Calculated properties

Compound & System & Theory & Remark & Result \\
\hline
cyclo[CH2CH2CH2CH2CHCH] adsorbed on Al/Ru-terminated RuAl(110) & - & rev-vdW-DF2 & - & shortest interfacial C–Ru bond, adsorbate C to surface Ru 2.26 angstrom; shortest interfacial H–Ru bond, adsorbate H to surface Ru 1.97 angstrom; longest intra-adsorbate C-C bond length 1.53 angstrom; d(C–H) in the adsorbate 1.14 angstrom \\
reaction Ru(EtCp)(dmpd)* → Ru(cyclo[C(CH2CH3)CCHCHCH])(dmpd)* + H* on Ru(10-15) precovered with 11.8 H per nm² & 1.69 nm² cell, dmpd: 2,4-dimethylpentadienyl & harmonic transition-state theory on RPBE//rev-vdW-DF2 & the barrier may be far too high, as the path may not begin at the reactant's lowest pose; may be too fast, as any rise to the separated fragments isn't counted; the reactant is unbound in this method, so this means little & decadic logarithm of the forward rate coefficient in s⁻¹ at 200 °C 0.5; decadic logarithm of the forward rate coefficient in s⁻¹ at 300 °C 2.6; decadic logarithm of the forward rate coefficient in s⁻¹ at 400 °C 4.2 \\
wz-ZnO with Zr and compensating vacancies on 2.08% and 2.08% of the cation lattice sites, respectively & zero stress, one Zn₄₆ZrO₄₈ special quasirandom structure (SQS) & PBEsol & not checked against measurements & piezoelectric coupling coefficient k_t^2 7.5 % \\
aqueous conversion of [Co(C2H3O2)(OH)(H2O)4]⁺ (octahedral, singlet, ligand bound by 1 carboxyl O) to [Co(C2H3O2)(OH)(H2O)3]⁺ (octahedral, quintet, ligand bound by 2 carboxyl O) & balanced by liquid water; ligand, in any protonation state: acetate & LC-ωPBE-D3(BJ)/SMD//B3LYP-D4 with no outer waters & not checked against measurements & standard Gibbs free energy change at 25 °C 6.0 kJ/mol \\